First-principles data

Crystal, Symmetry, Case, Method, Remark, Result
gaseous FeCp(NH2), -, name: amido(cyclopentadienyl)iron, binary-encounter-Bethe (BEB) theory on G0W0 levels//ωB97X-D3(BJ), not checked against measurements, Maxwellian electron-impact ionization rate coefficient at Te = 2 eV 8.6e-16 m³/s; Maxwellian electron-impact ionization rate coefficient at Te = 3 eV 5.4e-15 m³/s; Maxwellian electron-impact ionization rate coefficient at Te = 5 eV 2.9e-14 m³/s; Maxwellian electron-impact ionization rate coefficient at Te = 10 eV 1.4e-13 m³/s
TeZn, F-43m, "S_Te substitutional defect at a 30° Shockley partial with Zn core, Burgers vector 1/6⟨112⟩, line along ⟨110⟩, glide plane (111), core structure: glide set, unreconstructed, one defect per 17.3 Å of line", dielectric-dependent r²SCAN hybrid on r²SCAN geometries, the same calculation in r2SCAN missed its lab check in Si, "defect–dislocation binding energy for q = 0, positive for attraction 0.21 eV"
regular Hf atom (as a self-trapping site) near the interface of HfO2/SiO2 on Si(001), -, "2.8 Å into amorphous HfO2 from interface 3 (the second SiO2/HfO2 interface), site bonded to 5 O", HSE06, one site in one model; shallow levels aren't counted, Fermi-level-independent charge state within the band gap of Si 0.00 e
rhenium in place of an copper atom in amorphous Cu50Zr50, -, averaged over the different sites, PBEsol on r²SCAN geometries, the same calculation in r2SCAN missed its lab check; a learned potential made the glass; some hops end in hardly any well; only 1 site gave a value; sites were chosen for an easy hop of the host's atom, activation energy of the vacancy hop relative to that of Cu itself (difference in barriers minus vacancy binding) -0.19 eV
cubic SrTiO3, Pm-3m, "Ba on Ti's site, with the pure elements as reservoirs", HSE06, a hybrid suits this metal reservoir poorly; not checked against measurements, formation energy with the Fermi level at midgap 9.07 eV; stable charge state q at midgap EF -2 e; formation energy E_f of the defect with charge 0 for a Fermi level at the top of the valence band 9.42 eV; formation energy E_f of the defect with charge -2 for a Fermi level at the top of the valence band 12.40 eV
gaseous GaBr2, -, name: gallium dibromide, G0W0@ωB97X-D3(BJ)//ωB97X-D3(BJ), not checked against measurements, "negative of the energy of occupied level 13 relative to vacuum, counted from the highest, degenerate levels grouped 27.7 eV"
2H-WSe2, P63/mmc, "P on Se's site next to Re on W's site, 2H polytype, at the measured lattice, charge 0, Cs symmetry, local vibrational mode: the 3rd highest of 3", r2SCAN, -, vibrational frequency in the harmonic approximation 336 cm⁻¹
"Ru(0001), with a full layer of H in fcc hollows", -, "N atom (bonded to 3 C and Al) of intact adsorbed AlH3(NMe3), coverage 0.99 per nm²", r²SCAN ΔSCF on r²SCAN+rVV10 geometries, not checked against measurements; the hole is probably overscreened in this small cell, "core-level N 1s binding-energy shift (relative to N bonded to 3 C and Al in gaseous AlH3(NMe3), after adding the adsorbate-free surface's work function) -0.39 eV; final-state (screening) part of the N 1s shift (relative to N bonded to 3 C and Al in gaseous AlH3(NMe3), after adding the adsorbate-free surface's work function) -1.62 eV"